DFT results

At the DFT-r2SCAN level, W3Mo2Te6S4 in P1, no. 1 shows an εs of 12.6.